DFT results

Q: What does PBEsol on rescaled r2SCAN geometries give for the F interstitial in iridium(IV) oxide (IrO2) [P42/mnm] (p(HF) = p(H2) = 1 bar, assuming no compound formation) (remark: not checked against measurements)?
A: The log10 of the equilibrium concentration of dissolved F in atoms per host atom at 100 °C is -66.8, the log10 of the equilibrium concentration of dissolved F in atoms per host atom at 400 °C is -39.2 and the log10 of the equilibrium concentration of dissolved F in atoms per host atom at 800 °C is -26.3.